Simulation summary

[RPBE//rev-vdW-DF2] bond scission step CoH(PF₃)₄* → Co(PF₃)₄* + H* on the Co/Si-terminated (100) facet of CoSi at an initial coverage of 5.1 P* per nm², A = 1.56 nm² (remark: this method puts whole depositions too far uphill; the surface itself rearranges): reaction energy E_rxn, non-interacting separate adsorbates = 0.95 eV
[DD-PBE0 on HSE06 geometries] wurtzite GaN (space group P63mc), Cr on Ga's site, charge -1, spin 2, about C3v symmetry, nucleus: Ga with 4 N at 1.89 to 1.96 Å, 3.2 Å from the atom with the most spin, mean of 6 alike (remark: the isotropic part lacks core polarization): isotropic hf interaction constant a of ⁶⁹Ga = 15.5 MHz, ⁶⁹Ga anisotropic hyperfine parameter b (A∥ = a + 2b) = -0.70 MHz